* CH<sub>3</sub>NC(CH<sub>2</sub>)N adsorbed on the Al-terminated RuAl(100) surface: rev-vdW-DF2 shortest bond from adsorbate C to surface Al 2.16 Å, shortest bond from adsorbate N to surface Al 1.93 Å, C-C bond length within the adsorbate 1.44 Å, longest C-N bond length within the adsorbate 1.46 Å
* CH<sub>2</sub>C(CH<sub>2</sub>)NH(ads) on Al-terminated CuAl<sub>2</sub>(001), θ phase: rev-vdW-DF2 (remark: the surface itself rearranges) shortest bond from adsorbate C to surface Al 2.08 Å, shortest bond from adsorbate N to surface Al 1.89 Å, C-H bond length within the adsorbate 1.10 Å, longest C-C bond length within the adsorbate 1.45 Å, C-N bond length within the adsorbate 1.35 Å, N-H bond length within the adsorbate 1.03 Å